Calculated properties

Cu2SiSeS2 (space group Imm2, No. 44), point defect F_S by hybrid DFT (HSE06) (remark: further charges may be stable) -> ε(1+/1-) − Ev 1.18 eV, Ec − ε(1+/1-) 0.08 eV
rutile SnO2 (space group P42/mnm), interstitial Al by r2SCAN with HSE06 band edges (remark: further charges may be stable) -> ε(2+/1+) − Ev 2.74 eV, ε(1+/0) − Ev 2.81 eV
SbO2F (space group Cc, No. 9), point defect O_i by hybrid DFT (HSE06) -> ε(0/2-) − Ev 2.52 eV, Ec − ε(0/2-) 0.72 eV
rutile HfO2 (space group P42/mnm), interstitial Hf by r2SCAN with HSE06 band edges (remark: further charges may be stable) -> ε(1-/4-) − Ev 5.18 eV, Ec − ε(1-/4-) 0.46 eV
half-Heusler LiAlGe, point defect V_Ge by DD-RSH-CAM (remark: further charges may be stable) -> ε(1+/0) − Ev 0.08 eV, Ec − ε(1+/0) 0.28 eV
2H-WS2 (space group P63/mmc), As on W's site by DD-RSH-CAM (remark: further charges may be stable) -> ε(0/1-) − Ev 0.36 eV, Ec − ε(0/1-) 1.25 eV
ternary skutterudite Ge3Ir2S3 (space group R-3, No. 148), point defect Cl_S, Wyck. 18f, x/a = 0.03, y/b = 0.19, z/c = 0.83 by hybrid DFT (HSE06) -> ε(1+/0) − Ev 1.12 eV, Ec − ε(1+/0) 0.47 eV, ε(0/1-) − Ev 1.18 eV, Ec − ε(0/1-) 0.41 eV
3C-carborundum (space group F-43m, No. 216), point defect P_Si by r2SCAN with HSE06 band edges (remark: further charges may be stable) -> ε(1+/0) − Ev 2.19 eV [expt.: SiC (4H, P63mc): defect level below the conduction band 93 meV (for P, 300 K, donor, cubic site)]
ZnTi(BO3)2 (space group P2_1/c, No. 14), point defect Nb_Ti by r2SCAN with HSE06 band edges (remark: further charges may be stable) -> ε(1+/0) − Ev 3.51 eV, Ec − ε(1+/0) 0.87 eV
α-SnS (space group Pnma), interstitial H by hybrid DFT (HSE06) -> ε(1+/1-) − Ev 0.96 eV, Ec − ε(1+/1-) 0.22 eV
AgCd2AlTe4 (space group I-42m), Cr on Al's site by DD-RSH-CAM -> ε(0/1-) − Ev 0.56 eV, Ec − ε(0/1-) 1.66 eV
chalcopyrite CuBSe2 (space group I-42d), N on Se's site by hybrid DFT (HSE06) -> ε(0/1-) − Ev 0.07 eV, Ec − ε(0/1-) 2.33 eV
LiZn(CO3)(OH) (space group Pmn2_1, No. 31), point defect V_H by r2SCAN with HSE06 band edges -> ε(1+/0) − Ev 0.37 eV, ε(0/1-) − Ev 2.08 eV
Sr2Bi2O7 (space group Imma), interstitial Sr by r2SCAN with HSE06 band edges (remark: further charges may be stable) -> ε(1+/0) − Ev 1.66 eV
1T-PtS2 (space group P-3m1), F on S's site by DD-RSH-CAM -> ε(1+/0) − Ev 0.34 eV, Ec − ε(1+/0) 0.74 eV, ε(0/1-) − Ev 0.78 eV, Ec − ε(0/1-) 0.29 eV
Cu2MgSnSe4 (space group I-4), Al on Sn's site by hybrid DFT (HSE06) -> ε(0/1-) − Ev 0.05 eV, Ec − ε(0/1-) 0.92 eV
GeIrSe (space group P2_1, No. 4), point defect Br_Se, site at 0.34 0.26 0.94, multiplicity 2, Wyckoff letter a by DD-RSH-CAM -> ε(1+/0) − Ev 0.56 eV, Ec − ε(1+/0) 0.59 eV, ε(0/1-) − Ev 0.67 eV, Ec − ε(0/1-) 0.48 eV
cubic Sc2O3 (space group Ia-3), interstitial W by r2SCAN with HSE06 band edges (remark: further charges may be stable) -> ε(6+/5+) − Ev 1.61 eV, Ec − ε(6+/5+) 4.08 eV, ε(5+/4+) − Ev 2.00 eV, Ec − ε(5+/4+) 3.70 eV, ε(4+/3+) − Ev 2.38 eV, Ec − ε(4+/3+) 3.31 eV
Ga2AlSb3 (gallium aluminum antimonide) (space group I-4m2, No. 119), point defect V_Ga by hybrid DFT (HSE06) -> ε(2-/3-) − Ev 0.79 eV, Ec − ε(2-/3-) 0.39 eV
Ta2PdS6 (tantalum palladium sulfide) (space group C2/m, No. 12), point defect V_Pd by hybrid DFT (HSE06) (remark: further charges may be stable) -> ε(2+/0) − Ev 0.21 eV, Ec − ε(2+/0) 0.10 eV
alpha-dilithium oxide, point defect Cu_i by DD-RSH-CAM (remark: further charges may be stable) -> ε(1+/0) − Ev 7.88 eV, Ec − ε(1+/0) 1.24 eV, Ec − ε(0/1-) 0.79 eV
barium magnesium carbonate (space group R-3c, No. 167), vanadium atom occupying a Mg lattice site by r2SCAN with HSE06 band edges -> ε(3+/2+) − Ev 0.24 eV, Ec − ε(3+/2+) 6.04 eV, ε(2+/1+) − Ev 1.49 eV, Ec − ε(2+/1+) 4.79 eV, ε(1+/0) − Ev 3.33 eV, Ec − ε(1+/0) 2.95 eV
Mg8B5N10I (space group Imma), Mg vacancy, site 8i at 0.2 0.25 0.03 by DD-RSH-CAM -> ε(1+/0) − Ev 1.96 eV, Ec − ε(1+/0) 3.41 eV, ε(0/1-) − Ev 2.18 eV, Ec − ε(0/1-) 3.19 eV
altaite (lead monotelluride), point defect Te_Pb by DD-RSH-CAM (remark: further charges may be stable) -> ε(2+/1+) − Ev 0.38 eV, Ec − ε(2+/1+) 0.55 eV, ε(1+/2-) − Ev 0.43 eV, Ec − ε(1+/2-) 0.50 eV
Ag2SnGeS4 (space group Pmn2_1, No. 31), point defect V_S, site multiplicity 4, Wyckoff letter b, coordinates 0.2, 0.19, 0.59 by hybrid DFT (HSE06) (remark: further charges may be stable) -> ε(2+/0) − Ev 0.29 eV, Ec − ε(2+/0) 1.90 eV
chalcopyrite copper indium ditelluride, point defect V_Te by DD-RSH-CAM -> ε(0/1-) − Ev 1.08 eV, Ec − ε(0/1-) 0.26 eV, ε(1-/2-) − Ev 1.09 eV, Ec − ε(1-/2-) 0.25 eV
Bi2S6O21 (space group P-1, No. 2), point defect V_O, Wyckoff position 2i (0.23, 0.7, 0.03) by DD-RSH-CAM (remark: further charges may be stable) -> ε(2+/0) − Ev 3.15 eV, Ec − ε(2+/0) 5.25 eV
Bi2GeO5 (space group Cmc2_1, No. 36), point defect Ge_i by r2SCAN with HSE06 band edges -> ε(3+/0) − Ev 2.65 eV, Ec − ε(3+/0) 1.12 eV
Tl3Cu3Ta2S8 (thallium copper tantalum sulfide) (space group C2, No. 5), point defect V_Ta by hybrid DFT (HSE06) -> ε(1+/1-) − Ev 0.96 eV, Ec − ε(1+/1-) 1.66 eV
chalcopyrite silver aluminium diselenide (space group I-42d, No. 122), point defect Mn_Al by r2SCAN with HSE06 band edges (remark: further charges may be stable) -> ε(0/1-) − Ev 0.83 eV, Ec − ε(0/1-) 1.48 eV
Cd3BeTe4 (space group P-43m), Cd vacancy by hybrid DFT (HSE06) (remark: further charges may be stable) -> ε(2+/0) − Ev 0.19 eV
rock-salt PbSe (space group Fm-3m), Se on Pb's site by DD-RSH-CAM (remark: further charges may be stable) -> ε(0/2-) − Ev 0.10 eV, Ec − ε(0/2-) 0.42 eV